[PBEsol] TiCuAl (I4mm): bulk modulus = 133 GPa
[PET-MAD-S 1.6 (machine-learned potential)] GaScN2 (#166), under biaxial strain of -0.5% in the (0001) plane: mean atomic volume = 10.3 Å³ per atom